HgLiNaF6 (#149) by DFT-r2SCAN => formation energy from the elements -1.88 eV per atom
MgHfIrRh (F-43m) by TPSS => near-Fermi-level density of states (DOS, window half-width ≈ 0.2 eV) 0.220 states/eV per atom, average Fermi velocity 4.148 10⁵ m/s
Al2CdBa2O6 (#12) by DFT-r2SCAN (remark: doubtful) => hole effective mass (harmonic mean over directions) 1.503 m₀
SnLiCsBr4Cl2 (#5) by PBEsol+D3(BJ) => electron effective mass m* 0.79 m₀